triclinic C12H16NiO2S8 (P-1, no. 2) (under 2 GPa pressure) was studied in r2SCAN+D3(BJ), where its longest distance from C to its first shell of neighbours equals 1.390 Å and its change in volume equals -10.76 %.
rhombohedral Ga2Nb3W3 (R32, no. 155) ((11-20) in-plane biaxial strain of +1%) was studied in DFT (PBEsol), where its density of states within about 0.2 eV of the Fermi level equals 1.021 states/eV per atom, its energy relative to the unstrained cell equals 3.014 meV/atom and its mean in-plane stress, positive in tension equals 3.041 GPa.
hexagonal Ni7Si (P-6m2, no. 187) was studied in HISS (remark: doubtful: the cell isn't fully relaxed), where its theoretical band gap equals 0.00 eV.
Within DFT (PBEsol), orthorhombic aluminum antimonate (Cmcm, no. 63) is found to have a theoretical smallest direct gap of 1.406 eV.